{"formula": "Sr2Zn(SeO3)3", "sg": "P-1", "xc": "DFT (r2SCAN)", "C24 [GPa]": 6.3, "C25 [GPa]": -0.2, "C26 [GPa]": 3.1, "C34 [GPa]": 5.4, "C35 [GPa]": 1.4, "C36 [GPa]": -4.2}